Calculated properties

With AM05, we obtain for cubic ordered Mg₀.₇₅Zn₀.₂₅Se in No. 215 a m_e* of 0.17 m_0. Calculations on monoclinic CsBe₂Cl₅ in No. 5 with LDA+SOC yield a m_e* of 0.42 m_0. With HSE12s, we obtain for tetragonal Nb₅Mo₃ in No. 123 (under 4.5 GPa) a cell volume per atom of 16.4 Å³ per atom. Calculations on Mn3Co in Pm-3m with PET-OMat-S (machine-learned potential) yield a cell volume per atom of 11.1 Å³ per atom.